Simulation summary

AgFeO3 in R-3 by r²SCAN+U → normalized volume derivative of the magnetic moment, (V/M)(dM/dV) -0.12, inverse volume compressibility 165 GPa